Computed values

Within r²SCAN, the 60 Ga atoms in a-GaZnO (Ga:Zn = 5:1) (no defects, quench #4) (remark: not checked against measurements; a learned potential made the glass) is found to have an average initial-state Ga 1s binding energy shift of the 31 atoms coordinated by 4 O, relative to the average over all Ga atoms of 0.02 eV and an average initial-state Ga 1s binding energy shift of the 28 atoms coordinated by 5 O, relative to the average over all Ga atoms of -0.01 eV.